Calculated properties

Task: estimate the DFT (r2SCAN) result for a gadolinium-on-titanium substitution in C54 titanium disilicide (1 out of 12).
Answer: substitution energy 2.63 eV

Task: estimate the r2SCAN+SOC result for Sc substituting for Zr (13-fold site) in Co2Zr3Si4 in C2/m (1 in 9).
Answer: substitution energy 0.01 eV

Q: What does hybrid DFT (HSE06) give for a phosphorus-on-sulfur substitution (2-fold site) in monoclinic ZrTl4S4 in No. 12 (1 out of 12) (remark: doubtful: it includes the strain energy of another functional's geometry)?
A: The substitution energy is 2.64 eV.

Task: estimate the hybrid DFT (HSE06) result for a potassium-on-strontium substitution in orthorhombic WCa2SrN4 in No. 31 (1 out of 4) (remark: doubtful: it includes the strain energy of another functional's geometry).
Answer: substitution energy 3.65 eV